First-principles data

| Formula | Symmetry | Case | Theory | Result |
|---|---|---|---|---|
| InSb | - | (10-10) film, thickness ~12 Å, P replacing the outermost Sb atoms | PBE+D3 | conduction band minimum below the vacuum level 4.48 eV |
| hexagonal Zr5CuPb3 | No. 193 | - | PBEsol | DOS near E_F (about ±0.4 eV) 0.787 states/eV per atom |